Simulation summary

We ran DFT (r2SCAN) on InRh₅Si₂Y₂ (P4/mbm) and found that its volume is 16.6 Å³/atom. We ran r2SCAN+rVV10 shifted to the HSE06 gap on FrPaS3 (Pm-3m) and found that its direct absorption at 589 nm is 4.4 per μm and its efficiency of an ideal solar cell 0.5 μm thick by direct absorption is 21.1 %. When Rh₃Ti₅ (Im3̄m) is calculated with DFT (r2SCAN), the colour CIELAB (L*) is 83, the colour CIELAB (a*) is 0.00, the colour CIELAB (b*) is 16 and the colour CIELAB (C*) is 16. We ran DFT (r2SCAN) on CuPdScSi₂ (I4̄m2) and found that its elastic constant (C11) is 198 GPa, its elastic constant (C12) is 91.0 GPa, its elastic constant (C13) is 115 GPa, its elastic constant (C33) is 246 GPa, its elastic constant (C44) is 66.3 GPa and its elastic constant (C66) is 60.9 GPa. When BaTb₂Te₄ (Pnma) is calculated with r2SCAN+rVV10, the elastic constant (C11) is 70.6 GPa, the elastic constant (C12) is 26.0 GPa, the elastic constant (C13) is 28.5 GPa, the elastic constant (C22) is 76.0 GPa, the elastic constant (C23) is 33.2 GPa and the elastic constant (C33) is 77.4 GPa. When Ca5Pd2 (C2/c) is calculated with DFT (r2SCAN), the electrons per atom (filled shells, Pd 4d) is 9.7 and the band centre from the Fermi level (filled shells, Pd 4d) is -3.03 eV. We ran DFT (r2SCAN) on CrK₂S₆Zr₂ (C2/m) and found that its formation energy is -1.62 eV/atom. We ran r2SCAN+rVV10 on C₂₆H₁₉N₃O₆ (C2) and found that its formation energy is -0.22 eV/atom.